Simulation summary

| formula | space group | system | functional | remark | result | measured |
|---|---|---|---|---|---|---|
| ordered In₀.₅Al₀.₅P | No. 33 | - | r2SCAN+rVV10 | - | shear modulus μ 41 GPa; Young's modulus 105 GPa | - |
| YRhO₃ | No. 63 | (011) surface | r2SCAN | - | surface energy per unit area 1.7 J m⁻² | - |
| TiTaGeSi3 | C2 | (13-1) surface | r2SCAN | on the TaGeSi side of (13−1), next to Si and Ta | r2SCAN N₂(g) dissociative chemisorption barrier 0.60 eV; final-state energy for N₂ dissociation onto adjacent sites (r2SCAN) -1.52 eV | - |
| Hf₃NbC₄ | No. 65 | dilute Cu dopant | r2SCAN | - | dissolution energy of copper 2.81 eV; solution energy of Cu referenced to its chemical potential at saturation 2.81 eV; V(cell with one Cu solute) − V(pristine cell) 9.2 Å3; ΔH_sol(saturation) − ΔH_sol(elemental reference) 0.00 eV | - |
| Zn₂PtO₄ | No. 8 | - | r2SCAN | - | atomic volume 11 A^3/atom | - |
| BaZnGeO₄ | No. 1 | - | r2SCAN | - | mass density 5.11 g cm⁻³; cohesive energy 4.93 eV per atom | - |
| CsKLa₂Th₂Ti₂O₁₂ | No. 51 | (001) surface | r2SCAN | - | VBM depth below vacuum 2.6 eV | - |
| Tl₃Hf₂Zr₄N₄ | No. 187 | (0001) surface | r2SCAN | - | surface energy per unit area 0.6 J m⁻² | - |
| Ti2Re2AlC3 | P63/mmc | - | r2SCAN | the magnetic order is undecided | site magnetic moment (max.) 0.08 Bohr magnetons; magnetisation μ0M 0.05 T; magnitude of the spin polarisation P at the Fermi energy 3 %; energy change from FM to the most stable non-FM ordering 3 meV per magnetic atom | - |
| InS | No. 139 | - | r2SCAN | - | ΔHf -0.7 eV per atom | InS (Pnnm): formation enthalpy = -33 kcal/mol (298 K) |
| BeCoRhO₄ | No. 62 | - | HSE06 | - | calculated minimum direct energy gap 3.00 eV; mass density 6.35 g cm⁻³; formation energy ΔEcp relative to the most competing phases -17 meV per atom | - |
| Ge2SiO6 | P42/mnm | ion: O, by: vacancy, directions: 3 | r2SCAN (on a learned potential's structures, which DFT didn't relax again where its forces were small, with any size correction from that potential's own relaxations) | - | migration barrier Em for 3D O diffusion by the vacancy mechanism 2.21 eV | - |
| SrCaU2O8 | C2/m | - | r2SCAN | - | atomic volume 13 A^3/atom | - |
| KSr₇V₄O₁₆TeBr | No. 1 | - | r2SCAN | - | mass density 3.97 g cm⁻³; formation energy ΔEcp relative to the most competing phases 66 meV per atom; cohesive energy 5.62 eV per atom | - |
| Cs₂Ba₂₅Ti₂O₂₈ | No. 107 | - | r2SCAN+rVV10 | - | ΔHf -2.8 eV per atom | - |
| BaPdO₃ | No. 194 | - | r2SCAN | - | shear modulus μ 59 GPa; Young's modulus 152 GPa | - |